SnSi5 (Cmc21), In substituting for Si (site 2 of 5), 1 in 30 | LDA | electronic DOS in a window of about ±0.4 eV centered on the Fermi energy 0.102 states/eV per atom
SnMg2SiP4 (I-4), Sn-site Ge, on 1 of 8 sublattice sites | GW (G₀W₀@PBEsol) | theoretical largest gap near E_F 2.112 eV | theoretical HOMO-LUMO energy gap ΔE_HL 2.112 eV
(001)-oriented wolframite-type gallium niobate surface, 9.9 Å thick | HISS+SOC | theoretical minimum direct band gap 5.033 eV
(11-20)-oriented PtSrTeO6 surface (P312), 10.5 Å thick | MACE-MPA-0 (machine-learned potential) | surface energy per unit area 1.27 J m-2
potassium tribromide (R-3m), neutral Br monovacancy (4-fold site), Br-rich limit, 32-atom supercell | r2SCAN | energy of formation 1.25 eV
BiSnLa6 (P4/mmm), Sn-site Ga, on 1 of 4 sublattice sites | r2SCAN | electronic DOS in a window of about ±0.4 eV centered on the Fermi energy 1.184 states/eV per atom
B2 RuAl (Pm-3m), Li substituting for Al, 1 in 16 | HSE06 | electronic DOS in a window of about ±0.4 eV centered on the Fermi energy 0.644 states/eV per atom
PbCd3SSe3 (Pmm2) | HSE06 | lattice parameter a 4.350 Å | lattice constant b 9.065 Å | c 6.186 Å | crystal density 5.538 g/cm3 | mean distance to the closest neighbouring atom 2.659 Å | mean interatomic distance between cadmium and its 4 nearest neighbouring atoms 2.643 Å
FeCrLaP2 (I-4m2), Fe-site Co, on 1 of 5 sublattice sites | r2SCAN+rVV10 (remark: doubtful) | electronic DOS in a window of about ±0.4 eV centered on the Fermi energy 0.450 states/eV per atom | DOS spin polarization near E_F -6.15 % | total magnetic moment per cell 17.21 Bohr magnetons | largest single-site spin moment (m_max) 2.107 Bohr magnetons
La5Ge2Sb (Fmmm), neutral Ge interstitial, 32-atom cell | HSE06 | electronic DOS in a window of about ±0.4 eV centered on the Fermi energy 0.750 states/eV per atom
SnRh2Y (P4/mmm), Sn-site Pb, on 1 of 8 sublattice sites | r2SCAN | lattice parameter a 4.476 Å | c 3.631 Å | mean distance between the dopant and its 12 nearest neighbours 3.013 Å | relative change in volume per atom 0.526 %
Nb7Ru (I4/mmm), (100) surface, 11.4 Å film | r2SCAN | workfunction 4.45 eV
AlIn5Sb6 (P-4m2), neutral In monovacancy (site 1 of 3), 24-atom supercell, referenced to the pure elements | r2SCAN (remark: doubtful) | energy of formation 2.86 eV
VTiHf3N5 (R3m), neutral vanadium on the Ti site, 40 atoms per supercell | HSEsol (remark: doubtful: the cells may be in different spin or electronic states, so their differences needn't come from the stated change) | total magnetic moment per cell 8.165 Bohr magnetons | largest single-site spin moment (m_max) 1.814 Bohr magnetons
Ga2PSb (Pmc2_1) | PBEsol | average volume per atom 24.0 Å^3/atom
Ag3GeS4 (I-42m) | r2SCAN | lattice parameter a 5.658 Å | c 11.18 Å
Hg2Rh (P4/mmm), Hg-site Zn, on 1 of 16 sublattice sites | HSE06 | energy of substitution -0.28 eV
CaB2H8 (P4_2/m), Ca-site Y, on 1 of 4 sublattice sites | r2SCAN+D3(BJ)-ATM | total magnetic moment per cell 1 Bohr magnetons | largest single-site spin moment (m_max) 0.226 Bohr magnetons
AlAg7 (Fm-3m), Al-site Ge, on 1 of 4 sublattice sites | BEEF-vdW | electronic DOS in a window of about ±0.4 eV centered on the Fermi energy 0.247 states/eV per atom
(0001)-oriented Zr4Mg3 surface (P6_3/m), 9.9 Å thick | HSE03 | theoretical band-gap energy 0.00 eV
(100)-oriented Sn2Al2Ba surface (P4/nmm), 5.1 Å thick | PBEsol (remark: doubtful) | electronic DOS in a window of about ±0.2 eV centered on the Fermi energy 0.466 states/eV per atom
AlGa3P3Sb (Pmm2), neutral Al on the Sb site, 32 atoms per supercell | HSE06 (remark: doubtful) | total magnetic moment per cell 0.000 Bohr magnetons
(010)-oriented Ni4Pt3Fe surface (Immm), 9.4 Å thick | r2SCAN (remark: doubtful) | DOS spin polarization near E_F -73.68 %
BeAg2SiSe4 (I-4) | HSE06 | ΔH_f -0.52 eV atom⁻¹